The reaction O-H* + Ru(EtCp)(dmpd) → O-Ru(EtCp)* + Hdmpd (Ru(EtCp)(dmpd) = (2,4-dimethylpentadienyl)(ethylcyclopentadienyl)ruthenium) at a full inhibitor layer of acetic acid (bound by AcOH + OH* → C2H3O2* + H2O; 0.7 per nm²) on methylated a-SiO2 slab modeling SiOCH, bearing 2.8 Si-CH3 groups and 1.4 OH groups per nm² (1.45 nm² supercell, gas pressure 10 Pa) was studied in transition-state theory on r²SCAN+rVV10 (remark: not checked against measurements; one patch of a glass that a learned potential made; the slab may have a lower form; with estimated vibrations), where its E_a,des of the gaseous product at 250 °C (Arrhenius) equals 1.37 eV, its base-10 logarithm of the Arrhenius A factor for release of the gaseous product from the surface, in s⁻¹, at 250 °C equals 19.7 and its log10 of the rate coefficient for desorption of the gaseous product in s⁻¹ at 250 °C equals 6.6.
The reaction O-H* + Si(nPr)(OMe)3 → O-Si(nPr)(OMe)2* + MeOH (Si(nPr)(OMe)3 = trimethoxy(propyl)silane) on amorphous HfO2 with 6.7 OH per 100 Å² of surface (1.19 nm² supercell, gas pressure 10 Pa) was studied in transition-state theory on HSE06-D3(BJ)//r²SCAN+rVV10 (remark: not checked against measurements; one patch of a glass that a learned potential made; other bonds change too), where its E_a,des of the gaseous product at 250 °C (Arrhenius) equals 0.69 eV and its log10 of the rate coefficient for desorption of the gaseous product in s⁻¹ at 250 °C equals 10.8.